Task: estimate the RPBE on rescaled r²SCAN geometries result for diffusion of interstitial boron in Mo2C in Pbcn (remark: not checked against measurements).
Answer: classical migration barrier in the [001] direction (no zero-point correction) 2.14 eV and energy barrier for [001] diffusion with zero-point vibrational energy from r2SCAN 2.10 eV